First-principles data

ordered Hf0.5Zr0.5O2 (Pc, #7), F_O–Al_Zr pair, ordered alloy, lowest-energy configuration for each charge state / HSE06 (remark: not checked against measurements) / (0/−1) CTL above the VBM 5.41 eV / ∂(ε(0/-1) − E_VBM)/∂P 12 meV/GPa / pressure coefficient of the energy separation from the (0/-1) level up to the CBM -1 meV/GPa
zinc blende boron arsenide, Ir_B / G₀W₀@r²SCAN + r²SCAN relaxation energies (remark: spin-orbit coupling matters here, and is left out; less sure for a partly filled d or f shell; a charge may not be stable; not converged with the cell's size; not checked against measurements) / (+2/+1) CTL above the VBM 0.11 eV